- a shorted capacitor of polar (Pca21) Hf0.5Zr0.5O2 (001) between Ni(001) electrodes, 4 cation planes thick, ordered alloy, fcc Ni strained to fit the film, abrupt single-domain model, polarization counted from cubic fluorite, planes counted from the interface that the polarization points away from: r2SCAN+rVV10 (remark: not checked against measurements) out-of-plane polar off-centering of cations relative to anions in cation plane 2 0.33 Å, out-of-plane polar off-centering of cations relative to anions in cation plane 3 0.36 Å